Calculated properties

r²SCAN predicts that the (1 0 0) facet of L12 YIn<sub>3</sub> (2 In termination above YIn) has a work function φ of 4.21 eV.
HSE predicts that the (0 0 1) facet of Ca<sub>3</sub>InN<sub>3</sub> [Cmcm] (Ca<sub>3</sub>InN<sub>3</sub> termination above Ca<sub>3</sub>InN<sub>3</sub>, from the bulk band edges) has an electron affinity χ of 2.95 eV.
r2SCAN with HSE06 band edges predicts that a Eu substitutional on Ba in BaAl<sub>4</sub>S<sub>7</sub> [Pmn2<sub>1</sub>] (in the growth regime where the defect forms most readily) (remark: further charges may be stable) has a formation energy (E<sub>F</sub> = E<sub>g</sub>/2) of 0.50 eV.
r2SCAN with HSE06 band edges gives LiAlSi2O6 [C2/c] (remark: only lower bounds) a p-type doping limit above the VBM of 1.33 eV.
r2SCAN with HSE06 band edges gives Cl on O's site in HfGeO4 [I41/a] a ZPL energy for hole capture by the -1 charge state of 4.27 eV, a Franck–Condon shift for hole capture at charge -1 of 1.90 eV, an average phonon energy for hole capture in charge state -1 of 49 meV, a lower bound on the Huang–Rhys factor S for hole capture in charge state -1 of 38.5, a ΔE<sub>b</sub> (classical, nonradiative hole capture, q = -1) of 0.75 eV and an emission peak energy for radiative hole capture in charge state -1 of 2.38 eV.
r²SCAN gives the (10-11) surface of Sr3CoIrO6 [R-3c] (ending in Sr over O, from the bulk band edges) an ionization potential (IP) of 3.23 eV.
r²SCAN predicts that the (10-11) surface of Na2ThF6 [P321] (top layer a half layer of F, then F and NaF, from the bulk band edges) has an electron affinity χ of 2.47 eV.
r²SCAN gives the (1 1 0) facet of LiGe [I4<sub>1</sub>/a] (Li termination above Ge) an E<sub>surf</sub> of 0.62 J/m².